{"compound": "RuWV4", "system": "(110)-oriented film, approximately 8 Å thick, with Os on the outermost Ru sites", "method": "HSE12", "calculated band gap [eV]": 0.0}
{"compound": "barium silicide", "space_group": "R-3m", "system": "lanthanum atom occupying a barium lattice site, 1 of 8 replaced", "method": "TPSS", "remark": "doubtful: it includes the strain energy of another functional's geometry", "substitution energy [eV]": -0.4}
{"compound": "In8PAs6Sb", "space_group": "Fmm2", "method": "SOGGA11-X", "calculated widest gap near the Fermi level [eV]": 1.951, "calculated gap between filled and empty levels [eV]": 1.951}
{"compound": "Zr2Ge", "space_group": "P-62m", "method": "OFR2", "density of states within about 0.4 eV of the Fermi level [states/eV per atom]": 0.701}
{"compound": "Al4Ga3Sr", "space_group": "P4/mmm", "system": "germanium atom occupying an aluminum lattice site, 1 of 16 replaced", "method": "WC", "density of states within about 0.4 eV of the Fermi level [states/eV per atom]": 0.294}
{"compound": "ZrTl2Br6(001)", "space_group": "C2/m", "system": "12.2 Å thin film", "method": "PET-OMat-S (machine-learned potential)", "surface energy [J/m2]": 0.0}
{"compound": "B2 IrAl", "space_group": "Pm-3m", "system": "Zn substituting for Ir, 1 in 16", "method": "r2SCAN", "density of states within about 0.4 eV of the Fermi level [states/eV per atom]": 0.203}
{"compound": "La4H8BrCl3", "space_group": "Pm", "method": "r²SCANh", "calculated band gap [eV]": 3.3}
{"compound": "ordered In0.4Al0.6P(100)", "space_group": "C2", "system": "8.9 Å thin film", "method": "PBEsol", "surface energy [J/m2]": 1.1}
{"compound": "ZnCd4S4Se(010)", "space_group": "Imm2", "system": "4.1 Å thin film", "method": "HSE03+SOC", "calculated band gap [eV]": 2.7}
{"compound": "CuAgW(110)", "space_group": "I4mm", "system": "13.5 Å thin film", "method": "HSE12", "work function [eV]": 4.3}
{"compound": "ZnYMgCa(110)", "space_group": "P4mm", "system": "10.1 Å thin film", "method": "r²SCAN+SOC", "calculated band gap [eV]": 0.0}
{"compound": "Sn2RuZr6", "space_group": "P-62m", "system": "neutral hydrogen interstitial, relative to the pure elements, supercell of 27 atoms", "method": "r2SCAN", "defect formation energy [eV]": -0.7}
{"compound": "TaWMo6", "space_group": "P4/mmm", "system": "neutral Ta-on-Mo antisite (site 3 of 3), 32-atom cell", "method": "HSE06", "density of states within about 0.4 eV of the Fermi level [states/eV per atom]": 0.375}
{"compound": "Hf2MgS4(001)", "space_group": "C2/m", "system": "16.4 Å thin film", "method": "HSE12s", "work function [eV]": 5.1}
{"compound": "Ni4PdW", "space_group": "F-43m", "system": "neutral tungsten vacancy, supercell of 24 atoms", "method": "r2SCAN", "mean outward shift of the defect site's first shell of neighbours [Å]": 0.024, "largest shift of a host atom [Å]": 0.030}
{"compound": "GaIn6Sb7", "space_group": "C2/m", "method": "r2SCAN", "density of states within about 0.4 eV of the Fermi level [states/eV per atom]": 0.557}
{"compound": "ordered Ga0.5Al0.5Sb(110)", "space_group": "Pca21", "system": "10.6 Å thin film", "method": "optB88-vdW", "remark": "doubtful: it includes the strain energy of another functional's geometry", "surface energy [J/m2]": 0.9}
{"compound": "MgLa2GeO6", "space_group": "R-3", "system": "Re substituting for Ge, 1 in 4", "method": "B3LYP", "remark": "doubtful: differences from other cells or methods may come from unequal k-meshes, smearings or other settings", "largest spin moment on one atom [μB]": 1.687}
{"compound": "IrLa3O7", "space_group": "Cmcm", "system": "platinum atom occupying an iridium lattice site, 1 of 4 replaced", "method": "PBEsol", "density of states within about 0.4 eV of the Fermi level [states/eV per atom]": 0.340, "spin polarisation near the Fermi level [%]": -29.77, "net spin moment of the cell [μB]": 6.789, "largest spin moment on one atom [μB]": 0.975}
{"compound": "TaMo2", "space_group": "P-3m1", "system": "neutral B interstitial, 36-atom cell", "method": "HSE06", "density of states within about 0.4 eV of the Fermi level [states/eV per atom]": 0.425}
{"compound": "Mg3SSe2", "space_group": "Cc", "system": "(010) surface, 6.2 Å film", "method": "N12-SX", "electron affinity [eV]": 2.6}
{"compound": "wurtz-stannite CdAg2GeS4", "system": "rhenium atom occupying a germanium lattice site, 1 of 4 replaced", "method": "r2SCAN", "lattice constant a [Å]": 7.830, "lattice constant b [Å]": 7.078, "lattice constant c [Å]": 6.652, "mean distance from the doped site to its 4 nearest neighbours [Å]": 2.243, "change in volume per atom [%]": 0.227}
{"compound": "Sn2CdPbTe4", "space_group": "P2/m", "system": "antimony atom occupying a lead lattice site, 1 of 4 replaced", "method": "HSE06", "remark": "doubtful: it includes the strain energy of another functional's geometry", "substitution energy [eV]": 1.2}
{"compound": "ZnHgMgSe3", "space_group": "P3m1", "system": "neutral mercury-on-selenium antisite defect (next to 1 Mg and 3 Zn), supercell of 24 atoms", "method": "r²SCAN+SOC", "calculated widest gap near the Fermi level [eV]": 0.494, "calculated gap between filled and empty levels [eV]": 0.000}
{"compound": "Al2GaCuIr2Ti3", "space_group": "Amm2", "method": "LDA", "remark": "doubtful: it includes the strain energy of another functional's geometry", "energy of formation [eV/atom]": -0.7}
{"compound": "ZnLiKTe2(100)", "space_group": "I-4m2", "system": "17.3 Å thin film", "method": "HSEsol", "calculated smallest direct gap [eV]": 2.041}
{"compound": "CuBO2", "space_group": "I-42d", "system": "indium atom occupying a boron lattice site, 1 of 10 replaced", "method": "r2SCAN", "substitution energy [eV]": 3.2}
{"compound": "MgCaSr", "space_group": "P-1", "method": "PBEsol", "calculated band gap [eV]": 0.0}
{"compound": "Cu2Pd5Hf", "space_group": "C2/m", "method": "r²SCAN+D3(BJ)+SOC", "density of states within about 0.4 eV of the Fermi level [states/eV per atom]": 0.256}
{"compound": "CsMoO3", "space_group": "P21/m", "system": "(110) surface, 8.0 Å film", "method": "TASK", "electron affinity [eV]": 1.8}
{"compound": "tungsten silicide", "space_group": "Cmcm", "method": "PBEsol", "density of states within about 0.4 eV of the Fermi level [states/eV per atom]": 0.360}